| compound | system | theory | remark | nearest-neighbour Co–Ti distance across the interface [Å] | nearest-neighbour Si–Ti distance across the interface [Å] |
|---|---|---|---|---|---|
| coincidence interface of B20 CoSi(001) with Ti(0001) | commensurate 6:15 supercell, rotated 0°, with Ti strained 3.4%/-0.5% | DFT (r2SCAN) | an idealized interface; the partner is strained, as a thick film wouldn't be; the partner has distorted; the interface was relaxed in a higher electronic state | 2.24 | 2.48 |